- tetragonal CuSc₃Mg₂ (#123), (110) slab, film 9.2 angstroms in thickness: SevenNet-l3i5 (machine-learned potential) surface energy per unit area 0.79 J/m2
- trigonal Zr₃Hf₂N₄ (#164), (101̄1) slab, film 10.9 angstroms in thickness: TM (remark: doubtful: it includes the strain energy of another functional's geometry) surface energy per unit area 2.47 J/m2
- orthorhombic In₂AgNi (#44), (010) slab, film 10.8 angstroms in thickness: SevenNet-0 (machine-learned potential) surface energy per unit area 0.82 J/m2
- monoclinic TiZrHf₂N₄ (#12), (010) slab, film 7.9 angstroms in thickness: r2SCAN surface energy per unit area 2.89 J/m2
- trigonal GaBiTeO₆ (#149), (112̄0) slab, film 7.8 angstroms in thickness: r2SCAN surface energy per unit area 1.19 J/m2
- hexagonal BiInO₂ (#194), (101̄0) slab, film 14.5 angstroms in thickness: PBEsol surface energy per unit area 0.68 J/m2
- monoclinic PbHfSr₂O₆ (#14), (010) slab, film 5.9 angstroms in thickness: PBEsol surface energy per unit area 1.04 J/m2
- monoclinic Pd₈NbTi₂ (#12), (001) slab, film 12.0 angstroms in thickness: PBEsol surface energy per unit area 2.04 J/m2